Computed values

Calculations on TaNb2Mo3 (I4/mmm) (I4/mmm order with 67% unlike pairs) with HSE06 (remark: doubtful: it includes the strain energy of another functional's geometry) yield a relative energy vs. P4/mmm ordering of 0.704 meV atom⁻¹.

With HSE06, we obtain for intermetallic Cu2PtNiAl4 (Imma) (remark: doubtful: it includes the strain energy of another functional's geometry) a relative energy vs. P4/mmm ordering of -8.450 meV atom⁻¹.